Compound	Symmetry	Case	Theory	Remark	Result
AlCu	R-3m	-	EAM (force field)	-	lowest Γ-point phonon frequency excluding acoustic modes (imaginary reported as negative) 157.9 1/cm
cubic barium stannate	Pm-3m	+1.5% uniaxial strain along [110]	PET-OMat-S (machine-learned potential)	-	lowest Γ-point phonon frequency excluding acoustic modes (imaginary reported as negative) 108.5 1/cm
SrCaF4	P4/nmm	-	PBEsol	-	lowest Γ-point phonon frequency excluding acoustic modes (imaginary reported as negative) 81.52 1/cm; relative permittivity εr (electronic contribution, averaged over directions) 2.302; long-wavelength refractive index n∞ averaged over polarisation directions 1.517; optical birefringence (extraordinary minus ordinary) 0.002
YGa2AlN4	Pm	-	PET-OMAD-S (machine-learned potential)	-	lowest Γ-point phonon frequency excluding acoustic modes (imaginary reported as negative) 115.3 1/cm
PtNiGeSi	Pm	-	PET-OMat-S (machine-learned potential)	-	lowest Γ-point phonon frequency excluding acoustic modes (imaginary reported as negative) 70.73 1/cm
SnSiO4	Cmmm	-	PBE	-	lowest Γ-point phonon frequency excluding acoustic modes (imaginary reported as negative) 133.5 1/cm
tungsten disulfide (WS2)	P63/mmc	+4.5% uniaxial strain along [1-100]	LDA+SOC	-	lowest Γ-point phonon frequency excluding acoustic modes (imaginary reported as negative) 26.07 1/cm
Mn2GeB	Pmn21	-	MACE-MPA-0 (machine-learned potential)	-	lowest Γ-point phonon frequency excluding acoustic modes (imaginary reported as negative) 85.96 1/cm
Ba2Ag2PAs	P-6m2	-	PBEsol	-	lowest Γ-point phonon frequency excluding acoustic modes (imaginary reported as negative) 68.69 1/cm
MoSeTe	-	2D sheet, +1.2% biaxial strain in its plane	PBEsol	-	lowest Γ-point phonon frequency excluding acoustic modes (imaginary reported as negative) 136.9 1/cm
Li2CdGeO4	C2/m	-	SevenNet-l3i5 (machine-learned potential)	-	lowest Γ-point phonon frequency excluding acoustic modes (imaginary reported as negative) 97.76 1/cm
hexagonal gallium nitride	-	-	PW91	-	lowest Γ-point phonon frequency excluding acoustic modes (imaginary reported as negative) 132.8 1/cm
MgYAuPb	F-43m	+2% biaxial strain in the (001) plane, other dimensions held	PBE	-	lowest Γ-point phonon frequency excluding acoustic modes (imaginary reported as negative) 41.01 1/cm
SnO	-	sheet, -1% biaxial strain in its plane	PET-OMAD-S (machine-learned potential)	doubtful: it relaxed to a cell whose proportions differ from the given one's by over 8%	lowest Γ-point phonon frequency excluding acoustic modes (imaginary reported as negative) 94.35 1/cm
Co3NiCu3Ag	P-6m2	-	PET-OMat-S (machine-learned potential)	-	lowest Γ-point phonon frequency excluding acoustic modes (imaginary reported as negative) 82.82 1/cm
Sr2MgReS6	I4/m	-	MACE-MPA-0 (machine-learned potential)	doubtful: it relaxed to a cell whose proportions differ from the given one's by over 8%	lowest Γ-point phonon frequency excluding acoustic modes (imaginary reported as negative) -163.6 1/cm
CSi3	P3m1	+0.5% uniaxial strain along [0001]	PET-OMAD-S (machine-learned potential)	-	lowest Γ-point phonon frequency excluding acoustic modes (imaginary reported as negative) 171.7 1/cm
LuIn2GaO6	R3	-	MACE-MPA-0 (machine-learned potential)	-	lowest Γ-point phonon frequency excluding acoustic modes (imaginary reported as negative) 114.7 1/cm
Sc2ZnPb	P4/mmm	+4.5% uniaxial strain along [100]	PBEsol	-	lowest Γ-point phonon frequency excluding acoustic modes (imaginary reported as negative) 88.95 1/cm
AlB3N2As2	R3m	-	PET-OMat-S (machine-learned potential)	-	lowest Γ-point phonon frequency excluding acoustic modes (imaginary reported as negative) -50.02 1/cm
DyCeFe2Si2	P4mm	-	PET-OMat-S (machine-learned potential)	-	lowest Γ-point phonon frequency excluding acoustic modes (imaginary reported as negative) 96.51 1/cm
NbW3Se8	P-6m2	+1% biaxial strain in the (0001) plane	rVV10	-	lowest Γ-point phonon frequency excluding acoustic modes (imaginary reported as negative) 13.71 1/cm
lithium tantalate (LiTaO3)	Cmcm	-	PET-OMAD-S (machine-learned potential)	-	lowest Γ-point phonon frequency excluding acoustic modes (imaginary reported as negative) 81.46 1/cm
AlSc4InN6	C2/m	-	PET-OMAD-S (machine-learned potential)	-	lowest Γ-point phonon frequency excluding acoustic modes (imaginary reported as negative) 141.5 1/cm
Cd2SeTe	R3m	+1% biaxial strain in the (0001) plane	bond-order (force field)	-	lowest Γ-point phonon frequency excluding acoustic modes (imaginary reported as negative) 56.43 1/cm
InAuSb2	P-4m2	-	PBE	-	lowest Γ-point phonon frequency excluding acoustic modes (imaginary reported as negative) 32.47 1/cm
Ga3PAs2	I-4m2	on the lattice of Al3PAs2	PBE	-	lowest Γ-point phonon frequency excluding acoustic modes (imaginary reported as negative) 71.42 1/cm
HgTiPt2	Fm-3m	-	PBEsol	-	lowest Γ-point phonon frequency excluding acoustic modes (imaginary reported as negative) 74.29 1/cm
tantalum arsenide (TaAs)	I41md	+1% biaxial strain in the (001) plane, other dimensions held	PBE	-	lowest Γ-point phonon frequency excluding acoustic modes (imaginary reported as negative) 113.5 1/cm
MoCo3GeSi3	R3	-	PET-OMat-S (machine-learned potential)	-	lowest Γ-point phonon frequency excluding acoustic modes (imaginary reported as negative) 115.6 1/cm
CuPt-ordered GaAlAs2	-	+1.2% uniaxial strain along [0001]	GFN1-xTB (tight binding)	-	lowest Γ-point phonon frequency excluding acoustic modes (imaginary reported as negative) 45.32 1/cm
germanium monosulfide (GeS)	-	2D sheet, +1% biaxial strain in its plane	MS2	-	lowest Γ-point phonon frequency excluding acoustic modes (imaginary reported as negative) 93.95 1/cm